Computed values

Compound  Space group  Case  Functional  Computed energy gap [eV]
rhombohedral Ga2NAs  #160  at 12 GPa  DFT (PBEsol)  0.00
monoclinic YInGe2O7  #5  (001)-plane biaxial strain: -2%  hybrid DFT (HSE06)  4.91
AlB2N2P  I-4m2  at 5 GPa  DD-r²SCANH  2.21
rhombohedral MgGa2HfO6  #146  uniaxial strain ∥ [11-20]: +1.2%  AM05  3.60